[r2SCAN] Ni2Al3 in P-3m1, bound I–vacancy pair, with the vacancy on the Ni site,, I next to 4 Ni and 5 Al, one Al atom moved from its own site to a site of Ni: I Bader charge = -0.56 e, volume of the I atom's Bader basin = 25.6 Å³